Calculations on tetragonal AgCuGa2Se4 (I-42m) with r2SCAN+D3(BJ)-ATM yield a calculated minimum vertical band gap of 0.186 eV.